[DFT-HSE06] C7H5CuN6S (No. 14): calculated electronic band gap = 1.68 eV
[r²SCAN+rVV10 shifted to the HSE06 gap] Cu2LiSe4Ta (No. 111): refractive index in the long-wavelength limit = 2.44, clamped-ion dielectric permittivity ε(∞) = 5.93, refractive index at 589 nm = 2.62, birefringence in the long-wavelength limit = 0.189, birefringence at 589 nm = 0.249, direct absorption onset at α = 1 μm⁻¹ = 3.03 eV